Calculated properties

According to r2SCAN+SOC, MnPt7 in Cmmm has an electronic DOS in a window of about ±0.2 eV centered on the Fermi energy of 1.008 states/eV per atom, a largest on-site spin moment of 4.007 μB and a maximum magnitude of the site-projected orbital moment of 0.028 μB.
According to optPBE-vdW, Ca₂Au₅Al₂ in P4/mmm has a volume per atom of 21.0 Å^3/atom.
According to PBEsol, KPtF₃ in Pm3̄m has a lowest zone-center optical phonon frequency (negative if imaginary) of 51.61 cm-1.
At the MN12-L level, K4HF3 in Pm-3m shows an electron effective mass m* of 1.41 m_e.